Simulation summary

We ran DFT-r2SCAN on cubic NaMgCoH₆ in F-43m and found that its calculated direct gap Eg^dir is 2.77 eV.